orthorhombic Hf2Nb2CN2(100) (Imm2), 6.6 Å thick film by HSE06 hybrid DFT (remark: doubtful: it includes the strain energy of another functional's geometry) -> γ_surf 1.73 J m-2
orthorhombic Cd3HgO4(010) (Pmn21), 12.7 Å thick film by r2SCAN meta-GGA -> γ_surf 0.74 J m-2
CaInF6 (Fm-3m), (001) surface, 8.6 Å film by HSE06 hybrid DFT (remark: doubtful: it includes the strain energy of another functional's geometry) -> γ_surf 0.26 J m-2
orthorhombic Ru4Ni(110) (Immm), 8.6 Å thick film by DFT-LDA (remark: doubtful: it includes the strain energy of another functional's geometry) -> γ_surf 2.89 J m-2
V4Cr2Mn3 (P-3m1), (10-10) surface, 13.9 Å film by HSE06 hybrid DFT (remark: doubtful: it includes the strain energy of another functional's geometry) -> γ_surf 3.73 J m-2
SnSi4C2Ge3 (Imm2), (100) surface, 7.0 Å film by DFT-LDA (remark: doubtful: it includes the strain energy of another functional's geometry) -> γ_surf 1.04 J m-2
tetragonal ScIn2AlN4(100) (I-4), 7.2 Å thick film by r2SCAN meta-GGA -> γ_surf 3.06 J m-2
YFe4Ge2 (P42/mnm), (100) surface, 3.6 Å film by DFT (PBEsol) -> γ_surf 2.03 J m-2